{"compound": "La2Ag2SiGa", "space_group": "P3m1", "method": "HSE03", "density of states within about 0.2 eV of the Fermi level [states/eV per atom]": 0.617}
{"compound": "hexagonal Ni2Al3", "space_group": "No. 194", "system": "on the lattice of Ni2Si3", "method": "DFT (LDA)", "density of states within about 0.2 eV of the Fermi level [states/eV per atom]": 0.480}
{"compound": "Nb3Ru4Al", "space_group": "I4/mmm", "method": "optB88-vdW", "density of states within about 0.2 eV of the Fermi level [states/eV per atom]": 0.791}
{"compound": "tetragonal SrMg2Si2", "space_group": "No. 139", "method": "MS2", "density of states within about 0.2 eV of the Fermi level [states/eV per atom]": 0.202}
{"compound": "trigonal Mo3Se4Te2", "space_group": "No. 164", "method": "rVV10", "density of states within about 0.2 eV of the Fermi level [states/eV per atom]": 0.405, "shear modulus (Hill average) [GPa]": 17.79, "Young's modulus (Hill average) [GPa]": 46.95, "elastic constant C11 [GPa]": 131.2, "elastic constant C12 [GPa]": 8.62, "elastic constant C13 [GPa]": 26.05}
{"compound": "trigonal NbVN", "space_group": "No. 157", "method": "DFT (PBEsol)", "density of states within about 0.2 eV of the Fermi level [states/eV per atom]": 0.454, "shear modulus (Hill average) [GPa]": 143.9, "Young's modulus (Hill average) [GPa]": 368.2, "elastic constant C11 [GPa]": 462.1, "elastic constant C12 [GPa]": 176.1, "elastic constant C13 [GPa]": 191.2}
{"compound": "NbRhNi", "space_group": "P63/mmc", "method": "TASK", "density of states within about 0.2 eV of the Fermi level [states/eV per atom]": 0.493}
{"compound": "orthorhombic La3SnN", "space_group": "No. 44", "method": "SG4", "density of states within about 0.2 eV of the Fermi level [states/eV per atom]": 0.679}
{"compound": "HfTaGe", "space_group": "Fmmm", "method": "r²SCAN+SOC", "density of states within about 0.2 eV of the Fermi level [states/eV per atom]": 0.510}
{"compound": "orthorhombic Ru2CuAl", "space_group": "No. 47", "system": "on the lattice of Pt2CuAl", "method": "DFT (PBEsol)", "density of states within about 0.2 eV of the Fermi level [states/eV per atom]": 1.432, "mean Fermi velocity [10⁵ m/s]": 2.918, "Drude plasma energy (mean over directions) [eV]": 5.942, "resistivity times mean free path, ρλ (mean over directions) [10⁻¹⁶ Ω m²]": 5.422}
{"compound": "rhombohedral Ba2AuCu", "space_group": "No. 160", "method": "DFT (LDA)", "density of states within about 0.2 eV of the Fermi level [states/eV per atom]": 0.677, "mean Fermi velocity [10⁵ m/s]": 3.516}
{"compound": "tetragonal SrMgCu", "space_group": "No. 129", "method": "r²SCAN+SOC", "density of states within about 0.2 eV of the Fermi level [states/eV per atom]": 0.637}
{"compound": "ZrHfNbN3", "space_group": "P3m1", "system": "-0.75% biaxial strain in the (0001) plane", "method": "r²SCAN+SOC", "density of states within about 0.2 eV of the Fermi level [states/eV per atom]": 0.333, "energy relative to the unstrained cell [meV/atom]": 1.900, "mean in-plane stress, positive in tension [GPa]": -3.484}
{"compound": "tetragonal SrAl2PtPb", "space_group": "No. 107", "method": "hybrid DFT (HSE06)", "density of states within about 0.2 eV of the Fermi level [states/eV per atom]": 0.277, "shear modulus (Hill average) [GPa]": 34.61, "Young's modulus (Hill average) [GPa]": 89.28, "elastic constant C11 [GPa]": 122.3, "elastic constant C12 [GPa]": 29.54, "elastic constant C13 [GPa]": 57.03}
{"compound": "trigonal TaNbSi2C4", "space_group": "No. 156", "system": "-3% biaxial strain in the (10-10) plane", "method": "optB88-vdW", "remark": "doubtful", "density of states within about 0.2 eV of the Fermi level [states/eV per atom]": 0.344}
{"compound": "tetragonal CaLaRu2Sn2", "space_group": "No. 99", "system": "+4.5% biaxial strain in the (001) plane, other dimensions held", "method": "hybrid DFT (HSE06)", "density of states within about 0.2 eV of the Fermi level [states/eV per atom]": 0.432, "energy relative to the unstrained cell [meV/atom]": 59.84, "mean in-plane stress, positive in tension [GPa]": 7.999}
{"compound": "trigonal HfTi2Te6", "space_group": "No. 162", "system": "-1% biaxial strain in the (0001) plane", "method": "r²SCAN+D3(BJ)", "density of states within about 0.2 eV of the Fermi level [states/eV per atom]": 0.397, "energy relative to the unstrained cell [meV/atom]": 1.892, "mean in-plane stress, positive in tension [GPa]": -0.993}
{"compound": "BaAgGaGe2", "space_group": "I-4m2", "method": "DFT (PBEsol)", "density of states within about 0.2 eV of the Fermi level [states/eV per atom]": 0.292, "Drude plasma energy (mean over directions) [eV]": 3.134, "Drude plasma energy (in the basal plane) [eV]": 3.174, "Drude plasma energy (along c) [eV]": 3.052, "resistivity times mean free path, ρλ (mean over directions) [10⁻¹⁶ Ω m²]": 33.86, "resistivity times mean free path, ρλ (in the basal plane) [10⁻¹⁶ Ω m²]": 33.99}
{"compound": "orthorhombic Sn3Si2", "space_group": "No. 44", "system": "+0.5% uniaxial strain along [010]", "method": "rMS-RPBEl", "density of states within about 0.2 eV of the Fermi level [states/eV per atom]": 0.034}
{"compound": "tetragonal ScMgPd6", "space_group": "No. 123", "method": "SOGGA", "density of states within about 0.2 eV of the Fermi level [states/eV per atom]": 0.947}
{"compound": "alpha′-Ag3In", "space_group": "No. 221", "method": "PBEsol+SOC", "density of states within about 0.2 eV of the Fermi level [states/eV per atom]": 0.295, "mean Fermi velocity [10⁵ m/s]": 12.11}
{"compound": "cubic ScAgCd2", "space_group": "No. 225", "system": "-0.8% biaxial strain in the (111) plane", "method": "hybrid DFT (HSE06)", "density of states within about 0.2 eV of the Fermi level [states/eV per atom]": 0.389, "mean Fermi velocity [10⁵ m/s]": 6.681, "energy relative to the unstrained cell [meV/atom]": 1.376, "mean in-plane stress, positive in tension [GPa]": -1.414}
{"compound": "tetragonal HfCuNi", "space_group": "No. 107", "method": "AM05", "density of states within about 0.2 eV of the Fermi level [states/eV per atom]": 0.394, "mean Fermi velocity [10⁵ m/s]": 4.844}
{"compound": "orthorhombic CoPtCu", "space_group": "No. 44", "method": "DFT (LDA)", "density of states within about 0.2 eV of the Fermi level [states/eV per atom]": 1.057, "mean Fermi velocity [10⁵ m/s]": 2.840, "spin polarisation near the Fermi level [%]": -68.46, "largest spin moment on one atom [μB]": 1.727}
{"compound": "cubic BiTe", "space_group": "No. 225", "method": "DFT (r2SCAN)", "density of states within about 0.2 eV of the Fermi level [states/eV per atom]": 0.779, "mean Fermi velocity [10⁵ m/s]": 12.13}
{"compound": "HfCr5Ga2", "space_group": "P-4m2", "method": "DFT (PBEsol)", "density of states within about 0.2 eV of the Fermi level [states/eV per atom]": 0.848, "shear modulus (Hill average) [GPa]": 91.95, "Young's modulus (Hill average) [GPa]": 237.5, "elastic constant C11 [GPa]": 351.4, "elastic constant C12 [GPa]": 88.02, "elastic constant C13 [GPa]": 121.8}
{"compound": "InGa2", "space_group": "R-3m", "method": "HSE12s", "density of states within about 0.2 eV of the Fermi level [states/eV per atom]": 0.309, "mean Fermi velocity [10⁵ m/s]": 12.70}
{"compound": "hexagonal SrAg5", "space_group": "No. 191", "method": "DFT (PBEsol)", "density of states within about 0.2 eV of the Fermi level [states/eV per atom]": 0.411}
{"compound": "tetragonal VNbCN", "space_group": "No. 129", "method": "HISS+SOC", "density of states within about 0.2 eV of the Fermi level [states/eV per atom]": 0.419}
{"compound": "rhombohedral MnCo3", "space_group": "No. 166", "method": "DFT (PBEsol)", "remark": "doubtful", "density of states within about 0.2 eV of the Fermi level [states/eV per atom]": 1.566, "mean Fermi velocity [10⁵ m/s]": 2.892, "spin polarisation near the Fermi level [%]": -17.59, "shear modulus (Hill average) [GPa]": 132.0, "Young's modulus (Hill average) [GPa]": 329.3, "elastic constant C11 [GPa]": 439.4}
{"compound": "Rh2Cu3", "space_group": "R-3m", "system": "+1.5% biaxial strain in the (0001) plane", "method": "HSE03", "density of states within about 0.2 eV of the Fermi level [states/eV per atom]": 0.662, "energy relative to the unstrained cell [meV/atom]": 5.873, "mean in-plane stress, positive in tension [GPa]": 4.731}
{"compound": "YPt6B2", "space_group": "P6/mmm", "method": "hybrid DFT (HSE06)", "density of states within about 0.2 eV of the Fermi level [states/eV per atom]": 0.226}